Task: estimate the r2SCAN shifted to the HSE06 gap result for Ca2CmTaO6 (space group Pc).
Answer: refractive index at 589 nm at 17° to the c axis 2.00, n (E ∥ b, λ = 589 nm) 2.04 and n (λ = 589 nm, E at 17° to a) 2.04

Q: What does r2SCAN+U give for Na2NiRhF8 (space group Cmmm)?
A: The largest sphere-integrated spin magnetisation is 1.72 μ_B.

Task: estimate the r2SCAN+rVV10 result for C20H6F8N6O6 (space group P-1).
Answer: distance to the convex hull 334 meV per atom, energy of cohesion 5.31 eV/atom and crystallographic density D_x 1.98 g/cm³

Q: What does r2SCAN meta-GGA give for CeNiGa (space group P-62m)?
A: The interband contribution to ε_2 at 0.5 eV is 54, the interband contribution to ε_2 at 0.75 eV is 47, the interband contribution to ε_2 at 1 eV is 41, the interband contribution to ε_2 at 1.25 eV is 39, the interband contribution to ε_2 at 1.5 eV is 34 and the interband contribution to ε_2 at 2 eV is 19.

Task: estimate the r2SCAN meta-GGA result for NiIrZn (space group C2/m).
Answer: ε_1 at 633 nm -9.4 and ε″(633 nm) 25

Q: What does r2SCAN+U give for Fe3Pa(BO3)4 (space group P1)?
A: The spin splitting between the valence band edges is 0.79 eV and the opposite-spin CBM relative to the overall CBM is 0.04 eV.

Q: What does r2SCAN + SOC give for K2Sc2ZrS6 (space group C2/m)?
A: The SOC-induced valence-band spin splitting is 0.00 meV, the valence-band spin-splitting strength α_v is 0.00 eV Å, the SOC-induced conduction-band spin splitting is 0.00 meV and the conduction-band spin-splitting coefficient α is 0.00 eV Å.

Task: estimate the r2SCAN+rVV10 result for C6H12N2S4 (space group C2/m).
Answer: distance to the convex hull 213 meV per atom, energy of cohesion 4.03 eV/atom and crystallographic density D_x 1.54 g/cm³

Q: What does r2SCAN+rVV10 give for Cd3BeTe4 (space group P-43m)?
A: The number of electrons in occupied 4d states per Cd atom is 10, the cadmium 4d band centre (filled states only, valence band top at zero) is -8.31 eV, the number of electrons in occupied 5s states per Te atom is 1.8, the tellurium 5s band centre (filled states only, valence band top at zero) is -10.84 eV, the number of electrons in occupied 5p states per Te atom is 4.8 and the tellurium 5p band centre (filled states only, valence band top at zero) is -2.12 eV.

Q: What does HSE06 hybrid DFT give for BaCrSeO6 (space group C2)?
A: The theoretical E_g is 2.9 eV.

Q: What does r2SCAN meta-GGA give for SrRhAl6 (space group P4/mmm)?
A: The mean Bader charge on strontium atoms is 1.29 e, the mean Bader charge on rhodium atoms is -3.82 e and the mean Bader charge on aluminum atoms is 0.42 e.

Q: What does HSE06 hybrid DFT give for BaGdAuSe3 (space group Cmcm)?
A: The theoretical minimum direct band gap is 2.23 eV and the theoretical band gap including spin-orbit coupling is 1.90 eV.

Task: estimate the r2SCAN meta-GGA result for La2PtZn3Ge4 (space group P-4m2).
Answer: crystallographic density D_x 8.14 g/cm³

Task: estimate the r2SCAN+rVV10 result for RbGdTe2 (space group R-3m).
Answer: CBM effective mass 0.64 mₑ

Q: What does r2SCAN+rVV10 give for HgC12N6H8Cl2 (space group P-1)?
A: The average atomic basin volume of mercury from Bader analysis is 21.8 Å^3, the average atomic basin volume of carbon from Bader analysis is 9.4 Å^3, the average atomic basin volume of nitrogen from Bader analysis is 13.5 Å^3, the average atomic basin volume of hydrogen from Bader analysis is 6.4 Å^3 and the average atomic basin volume of chlorine from Bader analysis is 32.3 Å^3.

Q: What does r2SCAN+U give for AgCu2InF8 (space group I-4)?
A: The V/N is 13 Å^3/atom.

Task: estimate the r2SCAN+rVV10 result for Tl2ZnSiTe4 (space group I-42m).
Answer: electric field gradient (EFG) V_zz at thallium nuclei -4.99 ×10²¹ V/m², EFG asymmetry parameter η at the Tl site 0.06, electric field gradient (EFG) V_zz at zinc nuclei -0.80 ×10²¹ V/m², EFG asymmetry parameter η at the Zn site 0.00, absolute value of the nuclear quadrupole coupling constant of zinc 2.37 MHz and highest-frequency Zn NQR line 0.710 MHz

Task: estimate the r2SCAN meta-GGA result for SrY3Al8 (space group R3m).
Answer: V/N 21 Å^3/atom

Q: What does r2SCAN meta-GGA give for Na2SrAg2As2 (space group R-3m)?
A: The distance between the nearest silver and arsenic atoms is 2.66 Å, the distance between the nearest sodium and silver atoms is 3.03 Å and the distance between the nearest strontium and arsenic atoms is 3.36 Å.

Task: estimate the r2SCAN meta-GGA result for Mg5NiPt6 (space group Immm).
Answer: average atomic basin volume of magnesium from Bader analysis 5.0 Å^3, average atomic basin volume of nickel from Bader analysis 11.5 Å^3 and average atomic basin volume of platinum from Bader analysis 23.9 Å^3

Task: estimate the r2SCAN meta-GGA result for Ba3Rh4Si16 (space group I4/mmm).
Answer: wavelength of the reflectance dip 410 nm and dip reflectance 46 %

Q: What does r2SCAN meta-GGA give for Ba2HfTiN4 (space group P4mm)?
A: The mean Bader charge on barium atoms is 1.40 e, the mean Bader charge on hafnium atoms is 2.26 e, the mean Bader charge on titanium atoms is 1.96 e and the mean Bader charge on nitrogen atoms is -1.75 e.

Task: estimate the HSE06 hybrid DFT result for C14H17ClN2O3 (space group P-1).
Answer: theoretical E_g 2.8 eV

Q: What does r2SCAN meta-GGA give for GdBiO3 (space group R-3)?
A: The number of electrons in occupied 5d states per Gd atom is 1.2, the gadolinium 5d band centre (filled states only, valence band top at zero) is -2.83 eV, the number of electrons in occupied 4f states per Gd atom is 7.1, the gadolinium 4f band centre (filled states only, valence band top at zero) is -2.78 eV, the number of electrons in occupied 6s states per Bi atom is 1.7 and the bismuth 6s band centre (filled states only, valence band top at zero) is -8.26 eV.